Cu2HfCl4F2 (space group Fmmm) was studied in r2SCAN+rVV10, where its compression modulus equals 25 GPa. tetragonal lanthanum thorium antimonide LaThSb (space group P4/nmm, No. 129) was studied in r2SCAN+rVV10, where its compression modulus equals 64 GPa. hexagonal Th7Ir3 intermetallic (space group P63mc, No. 186) was studied in r2SCAN, where its compression modulus equals 80 GPa. Within r2SCAN+rVV10, rhombohedral rubidium sodium gold arsenide Rb2NaAu3As2 (space group R-3m, No. 166) is found to have a compression modulus of 30 GPa. Within r2SCAN+rVV10, monoclinic lanthanum metaborate (LaB3O6) (space group C2/c, No. 15) (spin polarisation off) is found to have a compression modulus of 134 GPa. Within r2SCAN, cubic Yb3AsN (space group Pm-3m, No. 221) is found to have a compression modulus of 74 GPa. trigonal Al4Mo3O3N6 (space group P321, No. 150) was studied in r2SCAN, where its compression modulus equals 270 GPa. orthorhombic dicobalt silicide was studied in r2SCAN, where its compression modulus equals 237 GPa. LiB3 (space group P4/mbm) was studied in PBE, where its compression modulus equals 113 GPa. orthorhombic FeRu3Ir4 intermetallic (space group Cmmm, No. 65) (spin polarisation off) was studied in PBE, where its compression modulus equals 328 GPa. Within r2SCAN+rVV10, orthorhombic neodymium orthoniobate (NdNbO4) (space group Cmc21, No. 36) is found to have a compression modulus of 137 GPa. orthorhombic manganese nickel zinc boride Mn3NiZnB4 (space group Imm2, No. 44) was studied in r2SCAN, where its compression modulus equals 192 GPa. Within r2SCAN, cubic Os2VAl intermetallic (space group Fm-3m, No. 225) is found to have a compression modulus of 292 GPa. Within r2SCAN, CeOs4B4 (space group P42/nmc) is found to have a compression modulus of 292 GPa. Within r2SCAN, hexagonal lanthanum iridium arsenide La2IrAs2 (space group P63/mmc, No. 194) is found to have a compression modulus of 97 GPa. Within r2SCAN+rVV10, orthorhombic cesium gold thorium telluride CsAuThTe3 (space group Cmcm, No. 63) is found to have a compression modulus of 26 GPa.